Computed values

Pt2GeSi in P21/m, (010) surface, 5.5 Å film | DFT-PBEsol | work function: 4.83 eV
SnPtSe<sub>4</sub> in Imma, orthorhombic, (110) surface plane, 10.9 Å thin film | PET-OMat-S (machine-learned potential) | surface energy: 0.41 J/m2
K<sub>4</sub>Na<sub>4</sub>AsPCl<sub>2</sub> in Pm, monoclinic | DFT-r2SCAN (remark: doubtful: it includes the strain energy of another functional's geometry) | energy of mixing from K2Na2PCl and K2Na2AsCl in the Pmn21 structure: 0.314 meV/atom
ilmenite-type magnesium metagermanate in R-3, rhombohedral, Ga incorporated on the Mg sublattice, 1 in every 8 substituted | WC (remark: doubtful: it includes the strain energy of another functional's geometry) | substitution energy: 4.03 eV
zirconium mononitride (ZrN) in P6<sub>3</sub>/mmc, hexagonal, neutral N vacancy defect, 36-atom supercell | DFT-r2SCAN | density of states within about 0.4 eV of the Fermi level: 0.274 states/eV per atom
ordered Hf<sub>0.5</sub>Zr<sub>0.5</sub>N in P4/mmm, tetragonal | DFT-PBEsol | density of states within about 0.2 eV of the Fermi level: 0.310 states/eV per atom | mean Fermi velocity: 10.17 10⁵ m/s
Sr<sub>3</sub>P<sub>4</sub> in Fdd2, orthorhombic, (010) surface plane, 8.6 Å thin film | PBE0@PBE | computed band gap: 2.36 eV
MgHgSeTe in Cm, monoclinic | DFT-PBE | lattice constant a: 7.779 Å | lattice constant b: 4.495 Å | lattice constant c: 7.737 Å | density: 5.620 g/cm³ | mean distance to the nearest neighbour: 2.719 Å | mean distance from Te to its 4 nearest neighbours: 2.824 Å
Nb<sub>3</sub>MoS<sub>8</sub> in R3m, rhombohedral, freestanding sheet, 1 layer thick | PBE+D3(BJ) | work function: 6.05 eV
gamma-brass Au<sub>5</sub>Cd<sub>8</sub>, neutral Au interstitial, 26-atom supercell | PBE+D3(BJ) (remark: doubtful) | density of states within about 0.4 eV of the Fermi level: 0.223 states/eV per atom
ordered W<sub>0.5</sub>Mo<sub>0.5</sub>Se<sub>2</sub> in Pmmn, orthorhombic, freestanding sheet, number of layers: 2 | CHGNet 0.3.0+D3(BJ) (machine-learned potential) | cleavage energy: 0.54 J/m2
HfZr3N4 in Pm-3m, B substituting for N (next to 6 Zr), 1 in 16 | DFT-PBEsol | lattice constant a: 4.557 Å | mean distance from the doped site to its 6 nearest neighbours: 2.288 Å | change in volume per atom: 1.194 %
CoFe in Cmmm, orthorhombic, (100) surface plane, 8.3 Å thin film | PET-OMat-S (machine-learned potential) | surface energy: 2.67 J/m2
orthorhombic zinc germanium nitride in Pna2<sub>1</sub>, orthorhombic, (010) surface plane, 9.6 Å thin film | DFT-PBEsol | mean distance to the nearest neighbour: 1.862 Å | distance between the film's outermost nuclei: 8.374 Å | shortest distance between two atoms: 1.760 Å
nisbite (nickel diantimonide), (010) surface plane, 12.7 Å thin film | DFT-r2SCAN | work function: 4.65 eV
Zr<sub>4</sub>H<sub>7</sub>O in P-43m, cubic, Nb incorporated on the Zr sublattice, 1 in every 8 substituted | DFT-PBEsol | density of states within about 0.4 eV of the Fermi level: 0.347 states/eV per atom
In<sub>2</sub>GaAs<sub>2</sub>Sb in Cm, monoclinic, (010) surface plane, 4.3 Å thin film | DFT-PBEsol | ionization energy: 5.01 eV
SrCa<sub>2</sub>F<sub>6</sub>, film with its surfaces parallel to the (110) planes, ~10 Å thick ({111} of the parent cubic lattice), outermost F replaced by Cl | PBE0@PBE | ionization energy: 9.96 eV
In2BAs3 in P3m1 | PBEsol+D3 | computed band gap: 0.00 eV
alpha-quartz silicon dioxide in P3<sub>2</sub>21, trigonal, (0001) surface plane, 9.1 Å thin film | LAK | electron affinity: 4.33 eV; vs measured: SiO2 (amorphous): electron affinity 0.9 eV (298 K)
Sc<sub>2</sub>AlGaO<sub>6</sub> in R3, rhombohedral | DFT-r2SCAN | mean electron effective mass: 2.52 m_e
Na<sub>3</sub>HF<sub>2</sub> in C2/m, monoclinic, (001) surface plane, 12.7 Å thin film | DFT-PBE | distance between the film's outermost nuclei: 11.74 Å | shortest distance between two atoms: 2.221 Å
W2MoSi6 in C222, (001) surface, 6.6 Å film | PET-OMAD-S+D3(BJ) (machine-learned potential) | surface energy: 2.93 J/m2
AlBN<sub>2</sub> in Cm, monoclinic, Cd incorporated on the Al sublattice, 25% Cd-doped | DFT-PBE | lattice constant a: 6.120 Å | lattice constant b: 2.679 Å | lattice constant c: 4.983 Å | mean distance from the doped site to its 4 nearest neighbours: 2.186 Å | change in volume per atom: 8.381 %
TiCrC2 in R-3m, neutral Cr vacancy, 28-atom cell, from the pure elements | DFT-PBE (remark: doubtful: it includes the strain energy of another functional's geometry) | formation energy: 4.52 eV
3C-silicon carbide, (110) surface plane, 6.2 Å film with H-terminated surfaces | optB88-vdW (remark: doubtful) | electron affinity: 4.13 eV
GaB<sub>3</sub>N<sub>3</sub>As in Cm, monoclinic | PBE+D3(BJ) | lattice constant a: 14.01 Å | lattice constant b: 2.843 Å | lattice constant c: 5.088 Å | density: 3.788 g/cm³ | mean distance to the nearest neighbour: 1.567 Å | β of the conventional cell: 108.6 °
TaNbC2 in P-6m2, (11-20) surface, 3.7 Å film | DFT-PBE | surface energy: 2.12 J/m2
TaW in Cmmm, orthorhombic, (100) surface plane, 8.0 Å thin film | DFT-r2SCAN | surface energy: 3.65 J/m2
monoclinic zirconium dioxide in P2<sub>1</sub>/c, monoclinic, neutral Zr vacancy defect, in the zirconium-rich limit, using a cell of 24 atoms | DFT-PBEsol | formation energy: 16.72 eV
W<sub>3</sub>GeSi<sub>5</sub> in Fmm2, orthorhombic, (100) surface plane, 6.8 Å thin film | DFT-PBEsol | mean distance to the nearest neighbour: 2.532 Å | distance between the film's outermost nuclei: 5.034 Å | shortest distance between two atoms: 2.486 Å
Ge<sub>2</sub>P<sub>2</sub>Te in P-3m1, trigonal | PBE+D3(BJ) | volume: 22.5 Å³/atom